Computed values

r2SCAN with HSE06 band edges run on AgZnVO4 in I-4, F at the O position (F_O) finished: E_CBM - E(+/0) = 1.05 eV, E_CBM - E(0/-) = 0.13 eV
DD-RSH-CAM run on fergusonite LuTaO4 in C2/c, O vacancy (VO), 8f lattice site located at 0.25, 0.47, 0.22 finished: E_CBM - E(-/2-) = 0.61 eV
r2SCAN with HSE06 band edges run on Sr3Al3Ge2SbO14 in P321, Mn at the Sb position (MnSb) (remark: further charges may be stable) finished: E_CBM - E(-/2-) = 0.77 eV
r2SCAN with HSE06 band edges run on BaGa4O7 in Pmn2_1, Cl at the O position (ClO), Wyckoff site 4b, x = 0.13, y = 0.72, z = 0.86 (remark: further charges may be stable) finished: E_CBM - E(+/-) = 0.03 eV
DD-RSH-CAM run on InSbS in C2/m, interstitial H (H_i) finished: E_CBM - E(+/-) = 0.52 eV
r2SCAN with HSE06 band edges run on Sr2TeF2 in I4/mmm, F-on-Te antisite (FTe) finished: E_CBM - E(0/-) = 0.15 eV
HSE06 hybrid DFT run on BeSeO3·H2O in P212121, Cu on Be's site finished: E_CBM - E(2-/3-) = 0.02 eV
r2SCAN with HSE06 band edges run on ScTiSbO6 in P-31c, Nb at the Ti position (NbTi) finished: E_CBM - E(+/0) = 0.62 eV